Simulation summary

monoclinic Li₃Cu₅O₄ (C2, No. 5) | r2SCAN meta-GGA | formation energy: -1.03 eV per atom
rock-salt calcia, 6 GPa | HSE06@PBE | calculated band gap: 5.61 eV; vs measured: CaO (Fm-3m) at ambient pressure: band gap = 7.0 eV